DFT results

| Formula | Symmetry | Case | Functional | Remark | Result |
|---|---|---|---|---|---|
| YNi$_{2}$Ge$_{2}$ | I4/mmm | - | r2SCAN+SOC | not checked against measurements | ballistic conductance per area (across the (001) plane) 0.707 ×10¹⁵ S/m²; ballistic conductance per area (across the (100) plane) 0.618 ×10¹⁵ S/m²; ballistic conductance per area (across the (110) plane) 0.601 ×10¹⁵ S/m²; ballistic conductance per area (across the (101) plane) 0.661 ×10¹⁵ S/m²; ballistic conductance per area (across the (111) plane) 0.627 ×10¹⁵ S/m²; ballistic conductance per area (mean over all planes) 0.667 ×10¹⁵ S/m² |
| NH$_{2}$ on the (110) surface of molybdenum precovered with 8.9 chlorine atoms per nm² | - | surface cell area 1.12 nm² | r2SCAN+rVV10//rev-vdW-DF2 | the same calculation in rev-vdW-DF2 missed its lab check on clean surfaces | formation energy (against NH3(g) and H2(g)) -0.05 eV; change in adsorption energy from the clean surface (positive if weaker) 1.25 eV |
| Σ17 (410)[001] symmetric tilt grain boundary in rock-salt HfN | - | - | r2SCAN | - | shortest Hf-Hf distance 2.95 Å; shortest Hf-N distance 2.13 Å; shortest N-N distance 2.87 Å |
| Ta$_{2}$C | P-3m1 | vacancy-assisted Ag migration, substitutional on the Ta site, paired with V_Ta | PBEsol on r2SCAN geometries | not checked against measurements | solute-vacancy binding energy (positive if they attract) 0.97 eV |
| aqueous [Ru(NH3)3(H2O)3]²⁺ | - | octahedral, singlet | B3LYP-D4/C-PCM with no outer waters | - | bond length from Ru to ammonia 2.104 Å; bond length from Ru to water 2.198 Å |
| rearranged form of amorphous SiO2 with F | - | one impact of a neutral 25 eV Cl atom, target at 0 K, bombarded at normal incidence, line of incidence 0.56 Å from F (1.4 Å below the surface) and 0.92 Å from Si (2.3 Å below), depth zero at the highest host atom, negative on the vacuum side | r2SCAN molecular dynamics | one trajectory, not a mean; a learned potential made the glass | distance from the projectile to its nearest atom (at 39.7 fs) 1.90 Å; distance from the projectile to its nearest atom (at 60.7 fs) 2.47 Å; distance from the projectile to its nearest atom (at 102.2 fs) 2.25 Å; distance from the projectile to its nearest atom (at 140.7 fs) 2.24 Å; distance from the projectile to its nearest atom (at 176.7 fs) 2.01 Å; distance from the projectile to its nearest atom (at 218.7 fs) 2.09 Å |
| ZrCl$_{4}$/Cu$_{2}$O(111) adsorption system with a bare substrate | - | molecular adsorbate, areal density 0.81 nm⁻² | r2SCAN+rVV10 | partly dissociated, with a bond stretched by over 18%; the gap nearly closes, so it's sensitive to the cell and method; a bond of the surface opens | shortest bond from adsorbate Cl to surface Cu 2.13 Å; shortest bond from adsorbate Zr to surface O 1.87 Å; largest change in Zr-Cl bond length on adsorption 0.613 Å |
| borosilicate glass with four B to 15 Si (modelled as Si30B8O72) | - | reaction B-O + NH3 → B-NH2 + H-O of one molecule with one B-O bond, at one 1.37 Å bond picked for a low product, with the attacked B bonded to 3 O, and the leaving O to 2 B at an angle of 130° to the bond | r2SCAN+rVV10 | the glass is a bond-switching model | calculated gap of the cell at Γ (before the molecule comes) 6.21 eV; calculated gap of the cell at Γ (with the molecule beside it, before it reacts) 5.49 eV; calculated gap of the cell at Γ (at the transition state) 4.80 eV; calculated gap of the cell at Γ (in the product) 5.18 eV |
| interstitial N at the coincidence interface of Si-terminated CoSi2(111) with N-terminated WC-type TaN(0001) | - | one solute atom per 0.86 nm², with TaN strained -2.2% and -2.2% to fit a 7:12 surface-cell match at 10.9° rotation | RPBE | the same calculation in r2SCAN missed its lab check; an idealized interface, with no sites tried inside the TaN; a lower structure may exist; the clean interface may be only metastable; the conductor would break within itself first; the fracture surfaces are metastable | Rice-Wang change in the work of separation per solute atom (negative if embrittling) (solute on the CoSi2 fracture surface) 1.05 eV |
| Lu-doped wurtzite AlN with Lu on 16.7% of cation sites | - | (0001) epitaxial film, -1% biaxial strain, alloy modeled by one Al$_{40}$Lu$_{8}$N$_{48}$ SQS | r2SCAN | the same calculation in r2SCAN+rVV10 missed its lab check | optical permittivity perpendicular to c 4.60; optical permittivity along c 4.79 |
| coincidence interface of Ru(0001) with Ti(0001) | - | near-coincidence match 16:13, rotated through 13.9°, Ti layer strained in plane by 2.2% and 2.2% | PBEsol | not checked against measurements; an idealized interface | work of cleaving inside the Ru, leaving its interfacial layer attached 4.83 J/m² |
| HfCoP | Pnma | r2SCAN-relaxed structure, b < a < c | PBEsol | - | ballistic conductance per area (across the (001) plane) 0.0506 ×10¹⁵ S/m²; ballistic conductance per area (across the (100) plane) 0.0426 ×10¹⁵ S/m²; ballistic conductance per area (across the (010) plane) 0.0645 ×10¹⁵ S/m²; ballistic conductance per area (across the (110) plane) 0.0604 ×10¹⁵ S/m²; ballistic conductance per area (across the (101) plane) 0.0496 ×10¹⁵ S/m²; ballistic conductance per area (across the (011) plane) 0.0625 ×10¹⁵ S/m² |
| dissociative ionization of gaseous CoF$_{2}$Cl into CoFCl + F⁺ + 2 e⁻ by electron impact | - | - | CCSD(T)//ωB97X-D3(BJ) | not checked against measurements | thermochemical threshold energy at 0 K 20.42 eV |
| ZnInGaO$_{4}$ | R3m | Hf$_{\mathrm{Zn}}$, ordered structure, charge state +2, phonon-carrier scattering neglected, defect concentration 1×10²⁰ cm⁻³, directionally averaged | r2SCAN + T-matrix and Boltzmann transport | this method missed its lab check on dopants that give free carriers; the defect's scattering is probably a little low; the real, disordered material conducts heat much less well | lattice thermal conductivity at 300 K (free paths limited by boundaries to 20 nm) 4.90 W/(m K); lattice thermal conductivity at 300 K (free paths limited by boundaries to 100 nm) 8.07 W/(m K); lattice thermal conductivity at 300 K (free paths limited by boundaries to 1000 nm) 13.3 W/(m K) |
| orthorhombic GeSe | - | P$_{\mathrm{Ge}}$, atoms exchanged with reservoirs of the pure elements | HSE06 | not checked against measurements | formation energy with Fermi level in mid gap 1.09 eV; most stable charge with Fermi level in mid gap 1 e; formation energy with Fermi level at valence band top (charge +1) 0.41 eV; formation energy with Fermi level at valence band top (charge -1) 2.19 eV |
| hydrogen transfer from adsorbed CH$_{3}$NH to the N-terminated ε-TaN(10-11) surface to form adsorbed CH$_{2}$NH | - | - | harmonic transition-state theory on r2SCAN+rVV10//rev-vdW-DF2 | the same calculation in rev-vdW-DF2 missed its lab check on barriers | log10 of the forward rate constant in s⁻¹ (200 °C) 3.2; log10 of the forward rate constant in s⁻¹ (300 °C) 4.8; log10 of the forward rate constant in s⁻¹ (400 °C) 5.9; log10 of the backward rate constant in s⁻¹ (300 °C, per site at unit coverages) -4.0 |
| PdTl$_{2}$ | I4/mcm | r2SCAN-relaxed structure | PBEsol | - | ballistic conductance per area (across the (001) plane) 0.444 ×10¹⁵ S/m²; ballistic conductance per area (across the (100) plane) 0.521 ×10¹⁵ S/m²; ballistic conductance per area (across the (110) plane) 0.503 ×10¹⁵ S/m²; ballistic conductance per area (across the (101) plane) 0.468 ×10¹⁵ S/m²; ballistic conductance per area (across the (111) plane) 0.493 ×10¹⁵ S/m² |
| B at the Σ7 (21-30)[0001] symmetric tilt grain boundary in hcp Ru | - | interstitial, 3.28 solute atoms per nm² | r2SCAN + Landauer transport | this method missed its lab check on pure metals' clean boundaries; the solute changed the boundary's structure; may not be converged | specific resistance added to the clean boundary's 0.16 fΩ m²; specific resistance 0.735 fΩ m²; mean electron reflection probability 51.8 %; Landauer conductance per area 0.7051 ×10¹⁵ S/m² |
| amorphous InZnO_x (In/Zn = 2/1) | - | O atom (bonded to 4 In at 2.10 to 2.25 Å), defect-free, melt-quenched sample 1 | r2SCAN with semicore states | such values missed their lab check; a learned potential made the glass | quadrupole coupling C_Q of ¹⁷O 2.38 MHz |
| amorphous HfO$_{2}$ with 6.7 F/nm² | - | reaction Hf* + F* + HBr(g) → HfBr* + HF(g) at a top Hf atom (originally bonded to 5 F and 1 O), 1.19 nm² surface cell | RPBE//r2SCAN+rVV10 | not checked against measurements; one patch of a glass that a learned potential made; the surface is metastable, as it has a lower form | reaction energy of the ligand's uptake 0.37 eV |
| Ir-on-Ir(111) thermal ALD recipe (step 1: ethylcyclopentadienyl iridium dicarbonyl, step 2: O$_{2}$, step 3: NH$_{3}$) | - | doses: 10 Pa for 2 s then 100 Pa for 10 s then 100 Pa for 10 s, with 5 s purges | a mean-field microkinetic model on r2SCAN+rVV10//rev-vdW-DF2 (worse than guessing on published processes) | this model missed its lab check; the precursor already loosens a ligand as it lands; the model has no sink for the precursor's carbon, so any that stays limits growth; self-limited growth; may be a numerical spike | net Ir growth per cycle (400 °C) 16 atoms/nm² |
| amorphous InGaO_x (In/Ga = 3/1) | - | O atom (bonded to 3 In; 3.64 Å from the defect) at an O vacancy (charge +2; the missing O was bonded to 3 In and 1 Ga; nearest metals In at 2.2 Å, Ga at 2.3 Å, In at 2.3 Å, In at 2.8 Å and Ga at 3.1 Å) | r2SCAN | not checked against measurements; a learned potential made the glass; without the cell's charged background, about 0.2 eV higher per unit of positive charge; with the core hole its sign may differ | initial-state O 1s binding-energy shift (relative to its element's mean in the defect-free film) 0.03 eV; initial-state O 1s binding-energy shift (relative to the same atom without the defect) 0.07 eV |
| Mo((CH3)3CN)2(N(CH3)2)2 adsorbed on Si-terminated tetragonal MoSi2(112) | - | - | r2SCAN+rVV10//rev-vdW-DF2 | the same calculation in rev-vdW-DF2 missed its lab check | adsorption energy (negative if bound) -3.47 eV; formation energy (against Mo(s), CH4(g), NH3(g) and H2(g)) 8.53 eV |
| silicon–carbon bond scission by the HF$_{2}$⁻ ion in water for SiC or SiCO modeled as the cluster Si(OH)$_{3}$-CH$_{2}$CH$_{2}$SiH$_{3}$ | - | 3 additional explicit water molecules, 1 M etchant, direct pathway without adduct formation | ωB97M-V/C-PCM//B3LYP-D4 | this method missed its lab check; the change with temperature is unreliable | log10 of the Eyring rate per bond in s⁻¹ (80 °C, 1 mol/L of etchant) -13.2 |
| aqueous conversion of [Ag(C2H8N2)(H2O)2]⁺ (roughly tetrahedral, singlet, ligand bound by 2 amine N) to [Ag(C2H8N2)(H2O)]⁺ (trigonal planar, singlet, ligand bound by 2 amine N) | - | balanced by liquid water; ligand, in any protonation state: ethylenediamine | PBE0-D3(BJ)/SMD//B3LYP-D4 with no outer waters | not checked against measurements | standard Gibbs energy change at 25 °C -9.0 kJ/mol |
| β-Ga2O3 | C2/m | C on O's site next to Ge on Ga's site, charge +1, on the O site with 3 Ga at 1.84 to 1.94 Å and the Ga site with 4 O at 1.84 to 1.87 Å, atom: Ga with 5 O at 1.95 to 2.20 Å and 1 C at 2.00 Å, 2.0 Å from the defect | PBEsol ΔSCF on r2SCAN geometries | such values missed their lab check, which had only other elements | core-level Ga 2p binding-energy shift (relative to the same site in the perfect crystal) -0.07 eV; core-level Ga 2p binding-energy shift (relative to the mean over Ga's sites in the perfect crystal) -0.13 eV |
| gas-phase reaction SnH3(NEtMe) → SnH3(NHMe) + C2H4 | - | - | CCSD(T)//PBE0-D3(BJ) | not checked against measurements | activation enthalpy at 298 K (one step) 257.9 kJ/mol |
| *CH$_{3}$NH$_{2}$ → *CH$_{3}$ + *NH$_{2}$ on the Al-terminated (100) facet of RuAl | - | - | r2SCAN+rVV10//rev-vdW-DF2 | the same calculation in rev-vdW-DF2 missed its lab check | energy of the transition state relative to the gas-phase reactant 0.73 eV |
| SiH4 adsorbed on hydroxylated bixbyite Y2O3(111), with 3.1 bridging OH per nm² | - | coverage 0.52 per nm², intact | r2SCAN+rVV10 | - | shortest bond from adsorbate H to surface Y 2.38 Å; shortest bond from adsorbate Si to surface O 1.78 Å; largest change in Si-H bond length on adsorption 0.075 Å |
| neutral Fe atom interacting with a neutral Co atom in vacuum | - | lowest potential curve found, separated-atom asymptote set to zero | scalar-relativistic MP2 | not checked against measurements; less sure, as one determinant describes the pair poorly; far from CCSD(T), as second order isn't enough | interaction energy (1.5 Å apart) -0.994 eV |
| diamond cubic Si | Fd-3m | B on Si's site next to interstitial H, in its lowest form at each charge | DD-r2SCAN | - | relaxation volume (charge 0) -6.9 Å³; slope of the formation energy with tensile biaxial strain in the (001) plane (charge 0) 54 meV/%; slope of the formation energy with tensile strain under uniaxial stress along [110] (charge 0, minimum over orientations) 4 meV/%; slope of the formation energy with tensile strain under uniaxial stress along [110] (charge 0, maximum over orientations) 46 meV/% |
| CoSi$_{2}$ | Fm-3m | Si$_{\mathrm{i}}$, lowest-energy non-dumbbell interstitial found, in an open site | RPBE + dilute-defect thermodynamics with r2SCAN vibrations | not checked against measurements; the vibrations may not be converged with the k-points | log10 of the equilibrium concentration per lattice site at 400 °C (stoichiometric crystal) -19.7; log10 of the equilibrium concentration per lattice site at 400 °C (0.2 at.% excess Co) -21.6; log10 of the equilibrium concentration per lattice site at 400 °C (0.2 at.% excess Si) -18.4 |